Q: What does r2SCAN with half a core hole give for an O atom (of a hydroxyl; neighbours Zn at 1.97 Å (which has 4 O), In at 2.12 Å (4 O), In at 2.49 Å (6 O); H at 0.975 Å; 0.97 Å from the defect) at interstitial H (charge +1; as a hydroxyl; nearest metals Zn at 2.4 Å, In at 2.6 Å, In at 2.9 Å, In at 3.1 Å and Ga at 3.2 Å) in reduced-density amorphous InGaZnO4 (ρ = 5.24 g cm⁻³) (1 eV broadening applied, energy calibrant: measured ZnO peak) (remark: such values missed their lab check; a learned potential made the glass)?
A: The onset energy of the oxygen K-edge NEXAFS spectrum at the 0.25 Mb level is 533.36 eV, the normalized first moment of the O K-edge XAS spectrum over 528–548 eV is 539.97 eV and the O K-edge absorption peak energy (single peak) is 537.2 eV.

Task: estimate the LAK with a full core hole on r2SCAN geometries result for an O atom (of a hydroxyl; neighbours In at 2.20 Å (which has 6 O), In at 2.21 Å (6 O), In at 2.38 Å (5 O); H at 0.967 Å; 0.97 Å from the defect) at interstitial H (charge +1; as a hydroxyl; nearest metals In at 2.6 Å, In at 2.7 Å, In at 2.7 Å, In at 3.0 Å and In at 3.1 Å) in non-crystalline In–Ga–Zn oxide with [In]:[Ga]:[Zn] = 4:1:1 (1 eV broadening applied, energy calibrant: measured ZnO peak) (remark: such values missed their lab check; a learned potential made the glass).
Answer: onset energy of the oxygen K-edge NEXAFS spectrum at the 0.25 Mb level 532.94 eV, normalized first moment of the O K-edge XAS spectrum over 528–548 eV 538.76 eV, position of the 1st of 3 absorption peaks at the O K edge 535.2 eV, hν at the 2nd of 3 O K-edge absorption maxima 537.7 eV and O K-edge absorption peak energy (3rd of 3 peaks) 541.1 eV

Q: What does r2SCAN with a full core hole give for an O atom (neighbours Ga at 1.83 Å (which has 4 O), Zn at 1.93 Å (4 O), Zn at 1.93 Å (4 O)) in non-crystalline In–Ga–Zn oxide with [In]:[Ga]:[Zn] = 1:3:6 (quenched structure 7, no defects, broadening of 1 eV, energy axis shifted so the ZnO peak matches experiment) (remark: such values missed their lab check; a learned potential made the glass)?
A: The onset energy of the oxygen K-edge NEXAFS spectrum at the 0.25 Mb level is 532.20 eV, the normalized first moment of the O K-edge XAS spectrum over 528–548 eV is 538.67 eV, the position of the 1st of 2 absorption peaks at the O K edge is 534.1 eV and the hν at the 2nd of 2 O K-edge absorption maxima is 537.3 eV.

Task: estimate the r2SCAN with a full core hole result for an O atom (neighbours Zn at 1.95 Å (which has 4 O), Zn at 2.02 Å (4 O), In at 2.14 Å (5 O), In at 2.35 Å (5 O)) in non-crystalline In–Ga–Zn oxide with [In]:[Ga]:[Zn] = 2:1:3 (quenched structure 2, no defects, broadening of 1 eV, energy axis shifted so the ZnO peak matches experiment) (remark: such values missed their lab check; a learned potential made the glass).
Answer: onset energy of the oxygen K-edge NEXAFS spectrum at the 0.25 Mb level 532.02 eV, normalized first moment of the O K-edge XAS spectrum over 528–548 eV 538.18 eV, position of the 1st of 2 absorption peaks at the O K edge 533.7 eV and hν at the 2nd of 2 O K-edge absorption maxima 540.6 eV